DFT results

rhombohedral Mg2ScAl3O8 (R-3m, no. 166) | rigid-ion Morse (force field) (remark: without LO-TO splitting) | highest phonon wavenumber at q = 0 (without LO–TO splitting): 903 1/cm